Task: estimate the HSE12+SOC result for BaIrNiZn [R3m].
Answer: computed band gap 0.0 eV

Task: estimate the OFR2 result for Ga₄Mn [Im3̄m, #229] (+2% biaxial strain parallel to (001)).
Answer: total magnetic moment per atom 0.0 μB per atom

Q: What does AM05 give for GaTi₄N₂S [P6̄m2, #187]?
A: The mean density of states in a window of roughly ±0.2 eV centred on EF is 0.491 states/eV per atom.

Q: What does DFT-PBEsol give for TiY₂LaO [P4/mmm, #123]?
A: The basal-plane resistivity scaling figure of merit (ρ0λ) is 14.24 10⁻¹⁶ Ω m², the c-axis resistivity–mean free path product is 11.63 10⁻¹⁶ Ω m², the νH is 0.263, the isotropic aggregate VP is 4.884 km/s, the aggregate shear-wave velocity VS is 2.770 km/s and the Debye temperature (elastic) is 327.2 K.

Task: estimate the hybrid DFT (HSE06) result for Ga₂AsBi [R3m, #160] (fixed Ga₂AsSb cell).
Answer: computed band gap 0.0 eV

Task: estimate the PET-OMat-S (machine-learned potential) result for ZnPt₂Ag [I4̄m2, #119].
Answer: K0 161 GPa

Q: What does DFT (r2SCAN) give for Sn₂HfGeO₈ [Imm2, #44]?
A: The lowest optical-branch frequency at the BZ center (negative for an imaginary mode) is 69.05 cm-1, the lattice thermal conductivity (κxx + κyy + κzz)/3 at 300 K is 18.35 W/(m K) and the mean phonon thermal conductivity κph at 300 K, excluding phonon-isotope scattering is 18.75 W/(m K).

Task: estimate the DFT (r2SCAN) result for InTi₄C₂S [P6̄m2, #187].
Answer: heat of formation -1.2 eV/atom

Task: estimate the SOGGA11 result for In₂Ga₅As₄Sb₃ [R3m, #160].
Answer: heat of formation -0.1 eV/atom

Task: estimate the hybrid DFT (HSE06) result for SnAg₂Ba₂As [P6̄m2, #187] (remark: doubtful: it includes the strain energy of another functional's geometry).
Answer: heat of formation -0.7 eV/atom

Task: estimate the DFT-PBEsol result for Sn₆AuNi₅ [R3̄, #148] (under 12 GPa pressure).
Answer: mean density of states in a window of roughly ±0.4 eV centred on EF 0.427 states/eV per atom

Task: estimate the WC result for TaTiW6 [P4/mmm] (remark: doubtful: it includes the strain energy of another functional's geometry).
Answer: heat of formation -0.1 eV/atom

Task: estimate the r2SCAN+rVV10 result for Ge2BiNbO6 [R3] (remark: without LO-TO splitting).
Answer: maximum zone-center phonon frequency (no LO-TO splitting) 707 cm-1

Q: What does DFT (r2SCAN) give for HfRaO₃ [Pm3̄m, #221]?
A: The heat of formation is -3.6 eV/atom.

Q: What does optB86b-vdW give for RhSc₂Mg [P4mm, #99] (under 6 GPa pressure) (remark: doubtful)?
A: The V/N is 18 Å^3/atom.

Task: estimate the DFT-PBEsol result for Sn₂Pb₃S₃Se₂ [R3m, #160] (under 2 GPa pressure) (remark: without LO-TO splitting).
Answer: maximum zone-center phonon frequency (no LO-TO splitting) 235 cm-1